Computed values

formula  space group  case  functional  remark  result  measured
CsCuCl₃  #20  +0.5% biaxial strain parallel to (001)  BLYP+D3  doubtful: the gap is so narrow that the bands may be inverted  hole effective mass (harmonic mean over directions) 2.070 m_e  -
TlH  #225  -  DFT-PBEsol  -  density 10.10 g cm⁻³; average nearest-neighbor distance 2.566 Å; lattice parameter a 5.131 Å; average nearest-neighbor distance at the 6-coordinate H site 2.566 Å  -
WCrO₆  #35  -  PET-OMAD-S (machine-learned potential)  -  highest Γ-point phonon frequency of the simulation cell 994.9 cm-1  -
MgCdC₁₂  #191  -  PET-OMAD-S (machine-learned potential)  -  formation energy from the elements 0.12 eV atom⁻¹  -
Rb₂TaCl₆  #225  -  DFT-PBE  -  lowest zone-center optical phonon frequency (negative if imaginary) 26.12 cm-1  -
GaS  R3m  +1.2% uniaxial strain along [0001]  PBE+D3(BJ)  -  hole effective mass (harmonic mean over directions) 0.428 m_e; total energy per atom referenced to zero strain 0.160 meV per atom; uniaxial stress σ (positive in tension) 0.405 GPa  -
MgZnSe₂  #156  -  DFT (LDA)  -  formation energy from the elements -0.90 eV atom⁻¹  -
HfPtS₂Se₂  -  sheet, in-plane εxx = εyy = +3.2%  DFT-PBEsol  -  calculated minimum vertical band gap 1.026 eV  -
SrSc2SnO6  R32  -  DFT-PBE  -  density 4.885 g cm⁻³; average nearest-neighbor distance 2.052 Å; lattice parameter a 5.682 Å; lattice parameter c 14.30 Å; average nearest-neighbor distance at the 3-coordinate Sn site 2.005 Å  -
aphthitalite (K₃NaS₂O₈)  -  +2.4% biaxial strain parallel to (10-10)  rSCAN  -  conduction-band effective mass 0.51 m_e  -
Ni3Te2  P21/m  +1% biaxial strain in the (001) plane, other dimensions held  DFT-PBEsol  -  average nearest-neighbor distance 2.515 Å; minimum distance from Ni to its nearest neighbors 2.484 Å; largest Ni–ligand distance in the first coordination shell 2.689 Å  -
TiSO₅  #62  -  DFT (r2SCAN)  -  formation energy from the elements -2.22 eV atom⁻¹  TiSO5 (phase not stated): formation enthalpy = -1637 kJ/mol, or -2.4238 eV/atom (298 K)